When an Al_Zr–V_O pair at the 180° domain wall lying in the (100) plane of the polar o-phase (Pca2₁) of ZrO2 (with the tetragonal pattern reversed and the polar layers in register, charge +1, defect at (0, 0, 0) and (0.25, -0.25, 0.25) of the non-polar parent's cell, 3-fold O site, one defect per 51 Å² of wall) is calculated with r²SCAN+rVV10 (remark: the defect changes its form as the wall passes), the distance from Al to its nearest bonded neighbour at the lowest-energy domain-wall site is 1.83 Å, the Al Bader charge at the energetically favored wall site is 2.59 e, the shortest Al bond length in the preferred domain is 1.81 Å and the Q_B(Al), lower-energy domain is 2.59 e.